Simulation summary

| formula | symmetry | system | method | remark | result |
|---|---|---|---|---|---|
| YSc2InN4 | I4/mmm | - | r²SCAN+SOC | doubtful | hole conductivity effective mass (directional harmonic mean) 0.537 m0 |
| GeZr2O6 | Immm | in the unit cell of HfZr2O6 | DFT (LDA) | doubtful | hole conductivity effective mass (directional harmonic mean) 0.868 m0 |
| ScIn2GaO6 | R3 | -2% biaxial strain in the (0001) plane | DFT (PBE) | doubtful | hole conductivity effective mass (directional harmonic mean) 2.512 m0; strain energy Es 10.58 meV/atom |
| ordered MoSe0.5Te1.5 | P-6m2 | - | DFT (LDA) | - | hole conductivity effective mass (directional harmonic mean) 1.416 m0 |